At the HSE06 level, Al₄N₃P [No. 156] (under 12 GPa) shows an electronic DOS in a window of about ±0.2 eV centered on the Fermi energy of 0.017 states/eV per atom. According to r2SCAN, TiAgGa [No. 129] has a c-axis resistivity scaling figure of merit (ρ0λ) of 20.82 10⁻¹⁶ Ω m². At the r2SCAN level, B₂NP [No. 160] shows an atomic volume of 9 Å³ per atom. According to optB86b-vdW, TiPd₂Cd [No. 123] has an electronic DOS in a window of about ±0.2 eV centered on the Fermi energy of 0.848 states/eV per atom and a mean Fermi speed of 3.097 10⁵ m/s.